First-principles data

- (001)-oriented rock-salt MgO/CaO superlattice, alternating 3 and 1 cation planes, zero stress: r2SCAN+rVV10 (remark: not checked against measurements) energy relative to 0.75 rock-salt MgO + 0.25 rock-salt CaO 241.8 meV per formula unit